CaPd2GeSi (I4mm), (100) surface, 4.2 Å film; HSEsol+SOC; computed bandgap 0.00 eV
monoclinic Hg₂As₃Br(110) (C2/c), thickness t = 12.1 Å; DFT (LDA); computed bandgap 0.89 eV
monoclinic Ag₄ZnCdAl₂Te₈ (C2); r2SCAN+D4; computed bandgap 0.00 eV
orthorhombic InPS₃ (Immm); HSEsol; computed bandgap 2.40 eV